compound & system & functional & remark & 0 K thermochemical threshold energy [eV] \\
\hline
F atom elimination from (SiF$_{3}$)$_{2}$O upon gas-phase electron capture to leave the SiF$_{3}$OSiF$_{2}$⁻ anion & parent molecule: hexafluorodisiloxane & CCSD(T)//ωB97X-D3(BJ) & not checked against measurements & 4.38 \\
gas-phase dissociative ionization e⁻ + As(OMe)2 → As(OMe) + OCH3⁺ (rearranged) + 2 e⁻ & - & CCSD(T)//ωB97X-D3(BJ) & not checked against measurements & 10.20 \\
gas-phase dissociative ionization e⁻ + Ir(thd)(CO) → Ir(CO) + thd⁺ (rearranged) + 2 e⁻ & thd: 2,2,6,6-tetramethyl-3,5-heptanedionato & ωB97M-V//ωB97X-D3(BJ) & not checked against measurements & 9.67 \\
electron-induced ion-pair dissociation of gaseous SnCl$_{3}$(NC$_{4}$H$_{8}$) into the SnCl$_{3}$⁻ anion and a rearranged NC$_{4}$H$_{8}$⁺ cation & ligand: pyrrolidino & PBE0-D3(BJ)//ωB97X-D3(BJ) & not checked against measurements & 3.61 \\
the gas-phase dissociative ionization e⁻ + SnFCl2 → SnFCl + Cl⁺ + 2 e⁻ & - & r2SCAN-D4//ωB97X-D3(BJ) & not checked against measurements & 14.93 \\
gas-phase dissociative ionization e⁻ + InEt(hmds) → In(hmds)⁺ + C2H5 + 2 e⁻ & hmds: bis(trimethylsilyl)amido & B2GP-PLYP-D3(BJ)//ωB97X-D3(BJ) & not checked against measurements & 8.07 \\
gas-phase electron-impact dissociative ionization e + WCl$_{5}$(NH$_{2}$) → WCl$_{4}$(NH$_{2}$)⁺ + Cl + 2e & - & PBE0-D3(BJ)//ωB97X-D3(BJ) & not checked against measurements & 10.23 \\
gas-phase DEA reaction SiHFCl$_{2}$ + e⁻ → SiHFCl + Cl⁻ & - & r2SCAN-D4//ωB97X-D3(BJ) & not checked against measurements & 1.19 \\
gas-phase dissociative ionization e⁻ + ZnMeCl → ZnCl + CH3⁺ + 2 e⁻ & - & PBE0-D3(BJ)//ωB97X-D3(BJ) & not checked against measurements & 13.09 \\
gas-phase dissociative electron attachment e⁻ + Ti(NH2)2(NMe2) → Ti(NH2)2 + NMe2⁻ & - & r2SCAN-D4//ωB97X-D3(BJ) & not checked against measurements & 3.11 \\
gas-phase DEA pathway of AlCl2(OH2) with AlCl2⁻ as the ionic fragment and H2O as the neutral fragment & - & ωB97M-V//ωB97X-D3(BJ) & not checked against measurements & -1.63 \\
Cl⁻ + Zr(NH$_{2}$)⁺ ion-pair channel of gas-phase ZrCl(NH$_{2}$) under electron impact & - & PBE0-D3(BJ)//ωB97X-D3(BJ) & not checked against measurements; a ground state's spin is unsure & 7.71 \\
gas-phase dissociative ionization e⁻ + MeCp → C6H6⁺ (SMILES CC1=CC=C[C]1) + H + 2 e⁻ & parent molecule: methylcyclopentadienyl radical & ωB97M-V//ωB97X-D3(BJ) & not checked against measurements; a ground state's spin is unsure & 13.02 \\
gas-phase dissociative ionization e⁻ + TiCp(NH2) → Ti(NH2)⁺ + Cp + 2 e⁻ & - & ωB97M-V//ωB97X-D3(BJ) & not checked against measurements; unsure, as CCSD(T) disagrees & 10.55 \\
gas-phase dissociative electron attachment e⁻ + In(O)Me → InO + CH3⁻ & - & ωB97M-V//ωB97X-D3(BJ) & not checked against measurements & 2.09 \\
gas-phase ion-pair formation e⁻ + AlMeI → AlMe⁺ + I⁻ + e⁻ & - & r2SCAN-D4//ωB97X-D3(BJ) & not checked against measurements & 7.06 \\